Simulation summary

* Pt₃Rh/Pd/Pt(111) (ε = +2%, T = 50 °C): RPBE harmonic vibrations metal–CO stretching frequency for on-top CO 508 cm^-1, C–O stretch frequency of on-top CO 2036 cm^-1